Formula; System; Theory; Mean NN distance [angstrom]; Vertical height h between the lowest and highest atoms [angstrom]; Lattice parameter a [angstrom]; b [angstrom]; Average distance d_avg from Hf to the 6 nearest atoms [angstrom]; Average distance d_avg from Zr to the 6 nearest atoms [angstrom]
Sn4ZrHf3S8Se8; two-dimensional (2D) nanosheet; GGA-PBE; 2.602; 3.263; 13.18; 14.92; 2.639; 2.656